When Zn substituting for Co in CsCo2Se2 (I4/mmm) (10% Zn) is calculated with PBEsol+SOC, the density of states within about 0.4 eV of the Fermi level is 0.838 states/eV per atom.